Calculated properties

When orthorhombic Pd8Ge2As [Immm] is calculated with r2SCAN, the mean Bader basin volume (Pd) is 15.8 Å³, the mean Bader basin volume (Ge) is 13.0 Å³ and the mean Bader basin volume (As) is 14.7 Å³.
When NbV3Pd12 [P4/mmm] is calculated with r2SCAN, the mean Bader basin volume (Nb) is 12.5 Å³, the mean Bader basin volume (V) is 10.4 Å³ and the mean Bader basin volume (Pd) is 16.2 Å³.
We ran r2SCAN on orthorhombic SrMg2Ir [Cmcm] and found that its mean Bader basin volume (Sr) is 21.7 Å³, its mean Bader basin volume (Mg) is 12.2 Å³ and its mean Bader basin volume (Ir) is 50.7 Å³.
We ran r2SCAN+rVV10 on triclinic C9H19NO7 [P1] and found that its mean Bader basin volume (C) is 7.1 Å³, its mean Bader basin volume (H) is 4.9 Å³, its mean Bader basin volume (O) is 16.3 Å³ and its mean Bader basin volume (N) is 7.3 Å³.
When hexagonal K6InS4Cl [P63mc] is calculated with r2SCAN+rVV10, the mean Bader basin volume (K) is 22.0 Å³, the mean Bader basin volume (In) is 18.1 Å³, the mean Bader basin volume (S) is 39.3 Å³ and the mean Bader basin volume (Cl) is 32.2 Å³.
When orthorhombic LaCu2AlS4 [I222] is calculated with r2SCAN, the mean Bader basin volume (La) is 21.1 Å³, the mean Bader basin volume (Cu) is 14.2 Å³, the mean Bader basin volume (Al) is 4.9 Å³ and the mean Bader basin volume (S) is 25.8 Å³.
We ran r2SCAN on LaNiAsO [P4/nmm] and found that its mean Bader basin volume (La) is 19.5 Å³, its mean Bader basin volume (Ni) is 13.5 Å³, its mean Bader basin volume (As) is 23.3 Å³ and its mean Bader basin volume (O) is 13.4 Å³.
When orthorhombic Ca5As4 [Cmce] is calculated with r2SCAN+rVV10, the mean Bader basin volume (Ca) is 14.6 Å³ and the mean Bader basin volume (As) is 38.0 Å³.
We ran r2SCAN on orthorhombic Ag4AuZn8 [Pmm2] and found that its mean Bader basin volume (Ag) is 17.8 Å³, its mean Bader basin volume (Au) is 20.8 Å³ and its mean Bader basin volume (Zn) is 13.8 Å³.
We ran r2SCAN+rVV10 on tetragonal iron(II) sulfide and found that its mean Bader basin volume (Fe) is 11.8 Å³ and its mean Bader basin volume (S) is 24.9 Å³.
We ran r2SCAN+rVV10 on Cs2SrSnBr6 [P4/mmm] and found that its mean Bader basin volume (Cs) is 44.8 Å³, its mean Bader basin volume (Sr) is 18.1 Å³, its mean Bader basin volume (Sn) is 22.2 Å³ and its mean Bader basin volume (Br) is 44.3 Å³.
We ran r2SCAN on triclinic LAO (LaAlO3) [P-1] and found that its mean Bader basin volume (La) is 19.4 Å³, its mean Bader basin volume (Al) is 3.6 Å³ and its mean Bader basin volume (O) is 17.7 Å³.